Q: What does DFT-r2SCAN give for InGaAl4P2Bi4 in #8?
A: The mean distance from the Bi site to its 4 nearest neighbours is 2.756 Å.

Q: What does DFT-r2SCAN give for In2GaAs2Bi in #8?
A: The mean distance from the Bi site to its 4 nearest neighbours is 2.833 Å.

Q: What does DFT-HSE06 give for BiCd3ClI2 in #6?
A: The mean distance from the Bi site to its 4 nearest neighbours is 2.805 Å.